| Compound | Symmetry | Theory | Result |
|---|---|---|---|
| PtCuAu2 | #160 | r2SCAN meta-GGA | nearest-neighbour Pt–Cu distance 2.60 Å; nearest-neighbour Cu–Au distance 2.67 Å; Au–Au nearest-neighbor distance 2.81 Å |
| La2O2ICl | P4mm | r2SCAN meta-GGA | mean atomic volume 23.3 Å³/atom |